Calculated properties

* MgCaSrSbAs (space group #36), Li dopant on a Sr site (Li_Sr): DD-RSH-CAM transition level above valence band (0/-1) 0.05 eV, transition level below conduction band (0/-1) 1.65 eV
* α-alumina, Zr dopant on an Al site (Zr_Al): r2SCAN with HSE06 band edges transition level above valence band (+1/0) 6.27 eV, transition level below conduction band (+1/0) 1.82 eV, transition level above valence band (0/-1) 7.46 eV, transition level below conduction band (0/-1) 0.64 eV